Simulation summary

formula  space group  case  method  remark  result
RbLiTeO4  I-4, tetragonal  -  PET-OMat-S+D3(BJ) (machine-learned potential)  -  frequency of the lowest Γ-point optical mode (negative values denote imaginary frequencies) 88.21 cm-1
Se2O  C2  -  HSE06+D3  -  theoretical density 4.357 g/cm3; average nearest-neighbor distance 1.843 Å; unit-cell parameter a 6.951 Å; cell parameter along the b axis 4.467 Å; c-axis lattice parameter 4.270 Å; ∠(a, c) of the conventional cell 89.63 degrees
YNiAl5  P4/mmm  -  vdW-DF-cx  -  D(E) averaged from about 0.2 eV below to about 0.2 eV above EF 0.332 states/eV per atom
scandium ruthenium cobalt carbide ScRuCo2C  P4/mmm, tetragonal  ε_biax = -2% in the (001) plane  PBEsol  without LO-TO splitting  highest optical phonon frequency at Γ 656 cm-1
intermetallic NiAuAgIn  I-4m2, tetragonal  -  AM05  -  formation energy from the elements -0.1 eV per atom
Ba2TeSe2S  P1, triclinic  -  mBEEF  doubtful: the k-mesh, or the interpolation on it, may be too coarse  E_mix (ref. Ba2Se3S and Ba2Te3S, both P1) 1.351 meV atom⁻¹
intermetallic Nb6IrPt  Pm-3, cubic  -  PBEsol  -  formation energy from the elements -0.4 eV per atom
intermetallic Co3ZnAl2  P4/mmm, tetragonal  -  HSE06  -  formation energy from the elements -0.2 eV per atom
HfNbV4  F-43m  -  HSE06  without LO-TO splitting  highest optical phonon frequency at Γ 242 cm-1
intermetallic HfZrNi4  F-43m, cubic  -  MACE-MPA-0 (machine-learned potential)  -  vL (polycrystal) 5.055 km/s; transverse wave speed cT in a polycrystalline solid 2.647 km/s; Debye temperature from elastic constants 366.4 K
half-Heusler TiIrAs  F-43m  -  mBEEF  -  hole effective mass (harmonic mean over directions) 0.388 m₀
intermetallic InCu  P6_3/mmc, hexagonal  -  r2SCAN  without LO-TO splitting  highest optical phonon frequency at Γ 246 cm-1